First-principles data

According to PBEsol, YKSiSe2S2 in P21 has an enthalpy of mixing ΔH_mix from the P21 end members KYSiS4 and KYSiSe4 of 4.328 meV/atom.